[RPBE ΔSCF on r²SCAN+rVV10 geometries] bare C54-TiSi2(001), surface Ti atom (bonded to 8 Si, and to Cl of the adsorbate; level with the adsorbate-free surface's top heavy atom; one of 3 alike) beside reacted SiCl4 (split into Cl3Si (on Si and Ti) and Cl (on Ti)), coverage 0.64 per nm² (remark: its lab check passed, but had no case like this; the thin slab distorts; the surface is metastable, as it has a lower form; its calibration, in a metal, may not carry over; other products may be lower): Ti 2p3/2 XPS peak position on a Fermi-referenced binding-energy scale calibrated with one measured line = 453.87 eV